1. HfMoFe4 [F-43m]: r²SCAN DOS(E_F) (with SOC) 0.77 per eV per atom
2. ZrTe2 [R-3m]: r2SCAN+rVV10 mean Bader atomic volume of zirconium 15.0 Å^3, mean Bader atomic volume of tellurium 40.6 Å^3
3. C14H9MnO7 [P-1]: r2SCAN+rVV10 shifted to the HSE06 gap direct optical absorption onset E_onset at 1 μm⁻¹ 3.74 eV, theoretical absorption edge offset above E_g 0.02 eV, direct optical absorption onset E_onset at 10 μm⁻¹ 3.76 eV, α at 589 nm (direct transitions only) 0.00 per μm, η_max of an ideal 0.5 μm thick solar cell (direct transitions only) 0.4 %
4. Ca2Rh2In [C2/c]: r²SCAN Rh 4d PDOS per atom integrated over occupied states 8.7, centroid of the occupied Rh 4d PDOS (E_F = 0) -1.83 eV, In 5s PDOS per atom integrated over occupied states 1.4, centroid of the occupied In 5s PDOS (E_F = 0) -5.73 eV, In 5p PDOS per atom integrated over occupied states 2.3, centroid of the occupied In 5p PDOS (E_F = 0) -2.39 eV